amorphous InGaZnO₄ with a surface OH density of 6.9 nm⁻², band of the O-H stretch of OH bonded to Ga (one mode per cell) at the reacting site before the step O-H* + O-SiH3* → (O)2SiH2* + H2 (earlier: SiH3(NiPr2) binds at O-H and loses NiPr2 as HNiPr2), 1.2 nm² cell | r²SCAN+rVV10 (remark: not checked against measurements; one small patch, and a learned potential made the glass) | out-of-plane IR intensity per cell 4.7 km/mol